Computed values

| Crystal | Symmetry | Functional | Volume deformation potential a_V of the smallest direct HSE06 gap [eV] |
|---|---|---|---|
| Ba₂CaGaTe₄I | Cmc2₁ | HSE06 under pressure (with r²SCAN's cells and pressures) | 0.70 |